an O vacancy near the interface of amorphous HfO2 on monolayer WSe2, 5.0 Å into the amorphous HfO2 from interface 2, at a site bonded to 3 Hf | HSE06+D3(BJ) (remark: one site in one model; one charge is only metastable; the defect moves or rebonds away from this site; a lower structure may be missing; this method missed its lab check) | (+2/+1) charge transition level above the VBM of monolayer WSe2: 2.10 eV | transition level below conduction band of monolayer WSe2 (+2/+1): -0.35 eV | thermodynamic transition level ε(+2/+1) relative to the valence band maximum of amorphous HfO2: 4.41 eV | EC − Et (+2/+1, a-HfO2): 1.15 eV | (+2/0) charge transition level above the VBM of monolayer WSe2: 1.92 eV | transition level below conduction band of monolayer WSe2 (+2/0): -0.17 eV
undercoordinated O with one Al neighbor near the interface of amorphous Al2O3 on monolayer WSe2, 1.0 Å from interface 2 on the amorphous Al2O3 side | TASK (remark: one site in one model; a metastable level in HSE06; not converged with the cell's size; the same calculation in HSE06 missed its lab check) | (+1/0) charge transition level above the VBM of monolayer WSe2: 0.29 eV
Se vacancy near the interface of h-BN on monolayer WSe2, 1.6 Å into the 2D WSe2 monolayer from interface 2, 3 W nearest neighbours | TASK (remark: one site in one model; not converged with the cell's size; the same calculation in HSE06 missed its lab check) | (0/-1) charge transition level above the VBM of monolayer WSe2: 1.15 eV